Q: What does QSGW give for chalcopyrite copper aluminium ditelluride?
A: The minimum vertical gap Eg,dir in qsGW is 2.75 eV.
Experimentally, it has a band gap of 2.06 eV (approximate).

Task: estimate the DFT-r2SCAN result for Zr27Ti26C54P (P-1, no. 2) (treated as non-magnetic).
Answer: mass density 5.82 g/cc, cohesive energy (E_coh) 7.25 eV/atom and electronic DOS g(EF) 0.157 per eV per atom

Q: What does r²SCAN+rVV10 give for Si3C (P-4m2, no. 115)?
A: The average volume per atom is 14.6 A^3/atom.

Q: What does DFT-r2SCAN give for La8Ir24Ga15Bi (Cmm2, no. 35)?
A: The magnetic moment is 0.00 μ_B/atom.

Q: What does DFT-r2SCAN give for Ta2Ge (Pnma, no. 62)?
A: The average volume per atom is 16.8 A^3/atom.

Q: What does DFT-HSE06 give for TeS4O14 (P21/c, no. 14)?
A: The theoretical lowest direct bandgap is 5.19 eV.

Q: What does DFT-r2SCAN give for the (14-50) surface of Ta6Nb (R-3, no. 148)?
A: The work function φ is 4.81 eV.

Q: What does DFT-HSE06 give for BaGa2B2O7 (Cmcm, no. 63)?
A: The theoretical lowest direct bandgap is 6.02 eV, the mass density is 4.55 g/cc and the energy relative to competing phases is -7 meV/atom.